{"formula": "Al₂Ga₂Se₃S₂", "sg": "#8", "xc": "MS0", "remark": "doubtful: it includes the strain energy of another functional's geometry", "mixing energy relative to Al₄Se₃S₂ and Ga₄Se₃S₂ in the C2/m structure [meV per atom]": -50.40}